Simulation summary

Q: What does DFT (PBE) give for LuCoFeO4 (R3m)?
A: The volumetric mass density is 6.874 g/cm³, the ⟨dNN⟩ is 2.014 Å, the cell parameter a is 3.435 Å, the length of lattice vector c is 25.08 Å and the mean Fe-site bond distance (CN = 5) is 2.005 Å.